formula  case  functional  remark  result
the aqueous cleavage of the Si-O bond of Si(OH)3-OSiH3 (a cluster model of SiO2) by acid hydrolysis with H3O⁺  4 further explicit waters, etchant at 1 mol/L, associative path  LC-ωPBE-D3(BJ)/SMD//B3LYP-D4  this method missed its lab check; the change with temperature is unreliable; probably too high, as the hydronium must stay beside the bond  log10(k$_{Eyring}$/s⁻¹) per bond at 80 °C with 1 mol/L etchant -1.1; log10(k$_{Eyring}$/s⁻¹) per bond at 160 °C with 1 mol/L etchant -0.5
the aqueous cleavage of the Nb-O bond of NbO(OH)2-ONbO(OH)2 (a cluster model of Nb2O5) by H3PO4  3 further explicit waters, etchant at 1 mol/L, a path on which the metal first binds the new group  ωB97M-V/C-PCM//B3LYP-D4  this method missed its lab check; the change with temperature is unreliable; the metal has fewer neighbors than in many solids, so may react far more easily than its film; the metal may hold too few waters; ωB97M-V's barriers on metals are below measured ones; forms with a further bridge, which can be much lower, were left out  log10(k$_{Eyring}$/s⁻¹) per bond at 80 °C with 1 mol/L etchant 8.0; log10(k$_{Eyring}$/s⁻¹) per bond at 160 °C with 1 mol/L etchant 8.8
hydrolysis of the Si–C bond of SiF$_3$-CH$_3$ (a low-k organosilicate cluster model) in aqueous solution  6 further explicit waters, in pure water, associative path  LC-ωPBE-D3(BJ)/SMD//B3LYP-D4  this method missed its lab check; the change with temperature is unreliable  base-10 logarithm of the per-bond Eyring rate (s⁻¹) in neat water at 80 °C -9.5; base-10 logarithm of the per-bond Eyring rate (s⁻¹) in neat water at 160 °C -7.1
rupture of the Si–N linkage of Si(NH$_2$)$_2$F–N(SiH$_3$)$_2$ (a molecular model of silicon nitride) by H$_3$PO$_4$ and H$_3$O⁺ acting together in water  3 further explicit waters, etchant at 1 mol/L, its parts already together, associative path  ωB97M-V/C-PCM//B3LYP-D4  this method missed its lab check; the change with temperature is unreliable; probably overstates the barrier, as another protonated group would leave first; ωB97M-V's Si-N barriers are far below those from measured etch rates  log10 of the pseudo-first-order Eyring rate constant per bond in s⁻¹ at 80 °C and 1 mol/L preassociated etchant 6.8; log10 of the pseudo-first-order Eyring rate constant per bond in s⁻¹ at 160 °C and 1 mol/L preassociated etchant 7.7
the aqueous cleavage of the Si-O bond of Si(NH2)(OH)2-OSiH3 (a cluster model of silicon oxynitride) by HO2⁻ (keeping its O-O bond)  3 further explicit waters, etchant at 1 mol/L, associative path  DLPNO-CCSD(T)/CBS//B3LYP-D4 plus ωB97M-V/SMD solvation  this method missed its lab check; the change with temperature is unreliable  log10(k$_{Eyring}$/s⁻¹) per bond at 80 °C with 1 mol/L etchant 4.4
Si–N bond cleavage in the silicon nitride cluster model Si(NH$_2$)$_2$(OH)-N(SiH$_3$)$_2$ by HF with H$_3$PO$_4$ in aqueous solution  3 further explicit waters, etchant at 1 mol/L, its parts already together, associative path  ωB97M-V/C-PCM//B3LYP-D4  this method missed its lab check; the change with temperature is unreliable; probably overstates the barrier, as another protonated group would leave first; ωB97M-V's Si-N barriers are far below those from measured etch rates  log10 of the pseudo-first-order Eyring rate constant per bond in s⁻¹ at 80 °C and 1 mol/L preassociated etchant 4.0; log10 of the pseudo-first-order Eyring rate constant per bond in s⁻¹ at 160 °C and 1 mol/L preassociated etchant 5.4
aqueous-phase scission of the yttrium–oxygen bond in Y(OH)F(H$_2$O)-OY(OH)$_2$(H$_2$O) (a molecular model for Y$_2$O$_3$) by HCl  3 further explicit waters, etchant at 1 mol/L, its parts already together, a path on which the metal first binds the new group  PBE0-D3(BJ)/SMD//B3LYP-D4  this method missed its lab check; the change with temperature is unreliable; the metal has fewer neighbors than in many solids, so may react far more easily than its film; the metal may hold too few waters; ωB97M-V's barriers on metals are below measured ones; forms with a further bridge, which can be much lower, were left out  log10 of the pseudo-first-order Eyring rate constant per bond in s⁻¹ at 80 °C and 1 mol/L preassociated etchant 5.8
aqueous wet-etch step in which water, with help from H$_3$PO$_4$, breaks the Si-O bond of the low-k OSG model Si(CH$_3$)$_3$-OH  3 further explicit waters, etchant at 1 mol/L, associative path  LC-ωPBE-D3(BJ)/SMD//B3LYP-D4  this method missed its lab check; the change with temperature is unreliable  log10(k$_{Eyring}$/s⁻¹) per bond at 80 °C with 1 mol/L etchant -0.3; log10(k$_{Eyring}$/s⁻¹) per bond at 160 °C with 1 mol/L etchant 0.4
the aqueous cleavage of the Ti-N bond of TiF3-NHTi(OH)3 (a cluster model of the oxidised surface of a nitride of Ti) by HF with H3O⁺  3 further explicit waters, etchant at 1 mol/L, its parts already together, a path on which the metal first binds the new group  LC-ωPBE-D3(BJ)/SMD//B3LYP-D4  this method missed its lab check; the change with temperature is unreliable; the metal has fewer neighbors than in many solids, so may react far more easily than its film; the metal may hold too few waters; ωB97M-V's barriers on metals are below measured ones; forms with a further bridge, which can be much lower, were left out  log10 of the pseudo-first-order Eyring rate constant per bond in s⁻¹ at 80 °C and 1 mol/L preassociated etchant 5.4
aqueous cleavage of the Si-O bond of Si(CH3)2(OH)-OH (a cluster model of a low-k organosilicate) by OH⁻  3 further explicit waters, etchant at 1 mol/L, associative path  ωB97M-V/C-PCM//B3LYP-D4  this method missed its lab check; the change with temperature is unreliable  log10(k$_{Eyring}$/s⁻¹) per bond at 80 °C with 1 mol/L etchant 2.2
wet-chemical scission of the organosilicate low-k model compound Si(CH$_3$)$_2$(OH)–OSi(OH)$_3$ at its Si–O bond by OH⁻ plus N(CH$_3$)$_4$⁺ in aqueous medium  3 further explicit waters, etchant at 1 mol/L, its parts already together, associative path  ωB97M-V/C-PCM//B3LYP-D4  this method missed its lab check; the change with temperature is unreliable  log10 of the pseudo-first-order Eyring rate constant per bond in s⁻¹ at 80 °C and 1 mol/L preassociated etchant -0.2
attack of aqueous HF$_2$⁻ that breaks the Si–Si bond of the Si cluster model Si(OH)$_3$-Si(OH)$_3$  3 further explicit waters, etchant at 1 mol/L, associative path  LC-ωPBE-D3(BJ)/SMD//B3LYP-D4  this method missed its lab check; the change with temperature is unreliable  log10(k$_{Eyring}$/s⁻¹) per bond at 80 °C with 1 mol/L etchant -2.9
aqueous-phase scission of the silicon–oxygen bond in Si(OH)$_2$F-OSiH$_3$ (a molecular model for SiO$_2$) by HF  1 further explicit water, etchant at 1 mol/L, associative path  PBE0-D3(BJ)/SMD//B3LYP-D4  this method missed its lab check; the change with temperature is unreliable  log10(k$_{Eyring}$/s⁻¹) per bond at 80 °C with 1 mol/L etchant 2.7
Si–N bond cleavage in Si(CH$_3$)(NH$_2$)$_2$-NHSiH$_3$ (SiCN cluster model) by HF with H$_3$PO$_4$ in aqueous solution  3 further explicit waters, etchant at 1 mol/L, its parts already together, associative path  r2SCAN-D4/SMD//B3LYP-D4  this method missed its lab check; the change with temperature is unreliable; probably overstates the barrier, as another protonated group would leave first; another of the molecules may react from a side branch more easily; ωB97M-V's Si-N barriers are far below those from measured etch rates  log10 of the pseudo-first-order Eyring rate constant per bond in s⁻¹ at 80 °C and 1 mol/L preassociated etchant 6.9; log10 of the pseudo-first-order Eyring rate constant per bond in s⁻¹ at 160 °C and 1 mol/L preassociated etchant 8.0
the aqueous cleavage of the Si-O bond of Si(OH)2F-OSiH3 (a cluster model of SiO2) by HF2⁻  2 further explicit waters, etchant at 1 mol/L, associative path  PBE0-D3(BJ)/SMD//B3LYP-D4  this method missed its lab check; the change with temperature is unreliable; rough, as its top isn't a saddle  log10(k$_{Eyring}$/s⁻¹) per bond at 80 °C with 1 mol/L etchant 6.3
H$_3$O⁺-assisted cleavage of the Si–Ge bond by HF in water for the SiH$_2$(GeH$_3$)-GeH$_3$ cluster model of SiGe  3 further explicit waters, etchant at 1 mol/L, its parts already together, associative path  ωB97M-V/C-PCM//B3LYP-D4  this method missed its lab check; the change with temperature is unreliable; ωB97M-V's barriers for Ge and SiGe are far above those from measured etch rates  log10 of the pseudo-first-order Eyring rate constant per bond in s⁻¹ at 80 °C and 1 mol/L preassociated etchant -12.5
aqueous oxidation of the Si-B bond of SiH2(OH)-BH3⁻ (a cluster model of boron-doped silicon) by peracetic acid with HF  3 further explicit waters, etchant at 1 mol/L, its parts already together, one-step oxidation  ωB97M-V/C-PCM//B3LYP-D4  this method missed its lab check; the change with temperature is unreliable; another of the molecules may react from a side branch more easily  log10 of the pseudo-first-order Eyring rate constant per bond in s⁻¹ at 80 °C and 1 mol/L preassociated etchant -2.5
Mo-N bond-breaking reaction in wet etching of an oxidized molybdenum nitride surface (modeled as the cluster MoO$_2$(OH)-NHMoO$_2$OH) by aqueous HF$_2$⁻  3 further explicit waters, etchant at 1 mol/L, a path on which the metal first binds the new group  PBE0-D3(BJ)/SMD//B3LYP-D4  this method missed its lab check; the change with temperature is unreliable; another path, with a much lower barrier, may be taken instead; the metal has fewer neighbors than in many solids, so may react far more easily than its film; the metal may hold too few waters; ωB97M-V's barriers on metals are below measured ones; forms with a further bridge, which can be much lower, were left out  log10(k$_{Eyring}$/s⁻¹) per bond at 80 °C with 1 mol/L etchant 9.0
the aqueous cleavage of the Si-N bond of SiF3-NHSiH3 (a cluster model of silicon nitride) by acid hydrolysis with H3O⁺  4 further explicit waters, etchant at 1 mol/L, associative path  PBE0-D3(BJ)/SMD//B3LYP-D4  this method missed its lab check; the change with temperature is unreliable; probably too high, as the hydronium must stay beside the bond; ωB97M-V's Si-N barriers are far below those from measured etch rates  log10(k$_{Eyring}$/s⁻¹) per bond at 80 °C with 1 mol/L etchant 5.2; log10(k$_{Eyring}$/s⁻¹) per bond at 160 °C with 1 mol/L etchant 4.9
aqueous cleavage of the Si-Si bond of Si(OH)-Si at a corner of a ten-atom cage cut from silicon and capped with H, as on a (111) face (a cluster model of silicon) by acid hydrolysis with H3O⁺  3 further explicit waters, etchant at 1 mol/L, direct path with no adduct  PBE0-D3(BJ)/SMD//B3LYP-D4  this method missed its lab check; the change with temperature is unreliable; probably too high, as the hydronium must stay beside the bond  log10(k$_{Eyring}$/s⁻¹) per bond at 80 °C with 1 mol/L etchant -12.0; log10(k$_{Eyring}$/s⁻¹) per bond at 160 °C with 1 mol/L etchant -9.5
the aqueous cleavage of the B-O bond of BF2-OSi(OH)3 (a cluster model of borosilicate glass) by HF with H3PO4  3 further explicit waters, etchant at 1 mol/L, its parts already together, associative path  ωB97M-V/C-PCM//B3LYP-D4  this method missed its lab check; the change with temperature is unreliable; rough, as its top isn't a saddle  log10 of the pseudo-first-order Eyring rate constant per bond in s⁻¹ at 80 °C and 1 mol/L preassociated etchant 0.8; log10 of the pseudo-first-order Eyring rate constant per bond in s⁻¹ at 160 °C and 1 mol/L preassociated etchant 3.5
the aqueous cleavage of the Si-N bond of Si(NH2)3-NH2 (a cluster model of silicon nitride) by F⁻  4 further explicit waters, etchant at 1 mol/L, associative path  DLPNO-CCSD(T)/CBS//B3LYP-D4 plus ωB97M-V/SMD solvation  this method missed its lab check; the change with temperature is unreliable; ωB97M-V's Si-N barriers are far below those from measured etch rates  log10(k$_{Eyring}$/s⁻¹) per bond at 80 °C with 1 mol/L etchant 2.7
neutral Ge–S bond hydrolysis in GeH$_2$(OH)–SGeH$_3$ (GeS$_2$ cluster model) in water  3 further explicit waters, in pure water, associative path  PBE0-D3(BJ)/SMD//B3LYP-D4  this method missed its lab check; the change with temperature is unreliable; rough, as its top isn't a saddle  base-10 logarithm of the per-bond Eyring rate (s⁻¹) in neat water at 80 °C -0.8; base-10 logarithm of the per-bond Eyring rate (s⁻¹) in neat water at 160 °C 0.0
Si–O bond cleavage in Si(OSiH$_3$)F$_2$-OSiH$_3$ (a cluster model of SiO$_2$) by OH⁻ in aqueous solution  1 further explicit water, etchant at 1 mol/L, associative path  DLPNO-CCSD(T)/CBS//B3LYP-D4 plus ωB97M-V/SMD solvation  this method missed its lab check; the change with temperature is unreliable; with so few waters the barrier may be far off  log10(k$_{Eyring}$/s⁻¹) per bond at 80 °C with 1 mol/L etchant 3.4